Y$_{5}$ScRh$_{3}$Pd$_{3}$ (space group No. 44) | PBEsol | B$_{0}$ 113 GPa
Ba4PdSeI2 (space group P2/m), neutral Pd vacancy, 32-atom cell | r2SCAN | mean radial shift ⟨Δr⟩ of the defect's first neighbours (negative if inward) 0.097 angstrom | displacement d$_{max}$ of the most displaced host atom 0.127 angstrom
Ta2VO6 (space group P42/mnm) | PBEsol+DMFT (remark: not the ground state) | largest long-lived d-shell local moment in the paramagnetic state 2.906 μB | largest equal-time local magnetic moment of any d shell 3.001 μB
Ba4NiPt7P12 (space group P-1) | PBEsol | calculated bandgap 0.00 eV
CoCu (space group No. 166), (11-20)-oriented surface, 3.7 Å thin film | HSE06 (remark: doubtful) | spin polarization near the Fermi level -8.39 %
HfZr$_{2}$PtAu$_{2}$Al$_{3}$ (space group No. 38), In substituting for Au, substitution level 1/8 | MGGAC | density of states N(E) averaged over approximately E$_{F}$ ± 0.4 eV 0.346 states/eV per atom
IrNi$_{3}$CuAl$_{5}$ (space group No. 99) | MACE-MPA-0 (machine-learned potential) | B$_{0}$ 177 GPa
Nb$_{5}$Si$_{3}$ (space group No. 69), Li substituting for Si (site 2 of 3), substitution level 1/12 | r2SCAN (remark: doubtful) | substitution energy E$_{sub}$ 2.64 eV